{"compound": "triiron aluminide", "space_group": "Fm-3m", "system": "point defect Pt_Fe (next to 4 Al and 4 Fe), 16.7% Pt", "method": "hybrid DFT (HSE06)", "DOS near E_F (about ±0.4 eV) [states/eV per atom]": 0.355, "near-E_F spin polarization [%]": -30.63, "total spin moment m_s of the cell [μ_B]": 14.18, "max. atomic spin moment m_s [μ_B]": 3.108}
{"compound": "Ti5VGa6", "space_group": "Immm", "method": "DFT (PBEsol)", "DOS near E_F (about ±0.4 eV) [states/eV per atom]": 0.688}
{"compound": "Co2HfSi2", "space_group": "I4/mmm", "system": "point defect Ir_Hf, 1 in 5", "method": "DFT-LDA", "DOS near E_F (about ±0.4 eV) [states/eV per atom]": 0.585}
{"compound": "Zr3Ga5", "space_group": "Cmcm", "method": "hybrid DFT (HSE06)", "DOS near E_F (about ±0.4 eV) [states/eV per atom]": 0.311}
{"compound": "RuAl6", "space_group": "Cmcm", "system": "point defect Fe_Ru, 1 in 4", "method": "DFT (PBEsol)", "DOS near E_F (about ±0.4 eV) [states/eV per atom]": 0.295}
{"compound": "YIn3Te4", "space_group": "R-3m", "method": "DFT-LDA", "DOS near E_F (about ±0.4 eV) [states/eV per atom]": 0.331}
{"compound": "TiMo7N8", "space_group": "P-6m2", "system": "point defect Sb_Mo (site 3 of 4), 14.3% Sb", "method": "BLYP", "DOS near E_F (about ±0.4 eV) [states/eV per atom]": 0.359}
{"compound": "Cd3SnS4", "space_group": "P4/mmm", "system": "neutral Sn-on-Cd antisite (site 2 of 2), 32-atom cell", "method": "DFT (PBEsol)", "DOS near E_F (about ±0.4 eV) [states/eV per atom]": 0.157}
{"compound": "Pt2Ni2Cu5Al", "space_group": "C2", "system": "point defect Au_Cu (next to 2 Al, 6 Cu, 2 Ni and 2 Pt), 1 in 15", "method": "DFT (r2SCAN)", "DOS near E_F (about ±0.4 eV) [states/eV per atom]": 0.519}
{"compound": "Ca3Au4Zn2In2", "space_group": "P-3m1", "system": "neutral Zn interstitial, 33-atom cell", "method": "DFT (r2SCAN)", "DOS near E_F (about ±0.4 eV) [states/eV per atom]": 0.420}
{"compound": "iron monophosphide", "space_group": "C2/m", "method": "DFT (PBEsol)", "DOS near E_F (about ±0.4 eV) [states/eV per atom]": 0.641, "polycrystalline shear modulus in the Voigt-Reuss-Hill approximation [GPa]": 87.07, "modulus of elasticity (Hill average) [GPa]": 230.8, "polycrystalline Poisson's ratio ν (Hill average)": 0.325, "polycrystalline longitudinal elastic wave velocity v_l [km s⁻¹]": 7.207, "transverse wave speed c_T in a polycrystalline solid [km s⁻¹]": 3.667}
{"compound": "Y8As4PSe3", "space_group": "R-3m", "system": "point defect P_As^0 (site 1 of 2), 32-atom cell", "method": "optPBE-vdW", "DOS near E_F (about ±0.4 eV) [states/eV per atom]": 0.303}
{"compound": "Nb3Au2", "space_group": "I4/mmm", "system": "point defect Ge_Au, 1 in 10", "method": "DFT (PBEsol)", "DOS near E_F (about ±0.4 eV) [states/eV per atom]": 0.595}
{"compound": "Sr2CaPt4Ga3", "space_group": "C222", "method": "DFT (PBEsol)", "DOS near E_F (about ±0.4 eV) [states/eV per atom]": 0.478}
{"compound": "TiBiO4", "space_group": "Cmcm", "method": "DFT (r2SCAN)", "DOS near E_F (about ±0.4 eV) [states/eV per atom]": 0.612}
{"compound": "YNb2Pd9", "space_group": "I4/mmm", "method": "DFT (r2SCAN)", "DOS near E_F (about ±0.4 eV) [states/eV per atom]": 0.412}